Simulation summary

## C49-TiSi2, molybdenum at the titanium position, 10% Mo substitution
HSE results
DOS within ~0.4 eV of EF: 0.254 states/eV per atom

## MoPt12In3 (P4/mmm), neutral Pt vacancy (site 2 of 5), 32-atom cell
SCAN+rVV10 results
DOS within ~0.4 eV of EF: 0.588 states/eV per atom

## ScRu2P2 (#139), neutral scandium vacancy defect, supercell size: 25 atoms
r²SCAN+SOC results
DOS within ~0.4 eV of EF: 0.378 states/eV per atom

## In5N3P2 (#160)
r²SCAN+SOC results
DOS within ~0.4 eV of EF: 0.075 states/eV per atom

## Mn2Co4PbSb (#123)
GGA-PBEsol results
DOS within ~0.4 eV of EF: 0.477 states/eV per atom
spin polarization near the Fermi level: 13.52 %
max. atomic spin moment ms: 3.382 μ_B
ΔE_mix vs. Fm-3m MnCo2Pb and Fm-3m MnCo2Sb: -16.64 meV atom⁻¹

## Np2NSb (#166)
GGA-PBEsol results
DOS within ~0.4 eV of EF: 2.411 states/eV per atom
spin polarization near the Fermi level: 72.04 %
max. atomic spin moment ms: 2.881 μ_B

## NiAg2Al3 (P-6m2), neutral Al interstitial, 24-atom cell
HSE results
DOS within ~0.4 eV of EF: 0.235 states/eV per atom

## D019 MoCo3, yttrium at the molybdenum position, site fraction 1/6
r²SCAN results
DOS within ~0.4 eV of EF: 0.706 states/eV per atom
spin polarization near the Fermi level: -19.46 %
total spin magnetic moment of the cell: 8.56 μ_B
max. atomic spin moment ms: 0.713 μ_B

## Pt11Al5 (P2/m), Pd substituting for Pt (site 1 of 7), 1 in 22
r²SCAN results
DOS within ~0.4 eV of EF: 0.347 states/eV per atom

## MnWN2 (#194), tin at the tungsten position, site fraction 1/8
HSE results
remark: doubtful: the cells may be in different spin or electronic states, so their differences needn't come from the stated change
DOS within ~0.4 eV of EF: 0.200 states/eV per atom
spin polarization near the Fermi level: 64.27 %
total spin magnetic moment of the cell: 29.98 μ_B
max. atomic spin moment ms: 3.784 μ_B

## SnSi3 (#6), neutral silicon vacancy defect (site 2 of 9), supercell size: 24 atoms
DFT-LDA results
DOS within ~0.4 eV of EF: 0.195 states/eV per atom

## Cu3AsS4 (P-43m), neutral As-on-S antisite, 32-atom cell
r²SCAN+SOC results
DOS within ~0.4 eV of EF: 0.388 states/eV per atom

## MgPt2Pd8 (#2), neutral platinum vacancy defect, supercell size: 33 atoms
r²SCAN results
DOS within ~0.4 eV of EF: 1.222 states/eV per atom

## Co9B2CSn3 (P-3m1)
r²SCAN results
DOS within ~0.4 eV of EF: 0.785 states/eV per atom

## TlPdF3 (Pm-3m), Hg substituting for Tl, 1 in 8
r²SCAN results
DOS within ~0.4 eV of EF: 0.313 states/eV per atom

## MgTi2C (#160), phosphorus at the carbon position, site fraction 1/7
GGA-PBEsol results
DOS within ~0.4 eV of EF: 0.742 states/eV per atom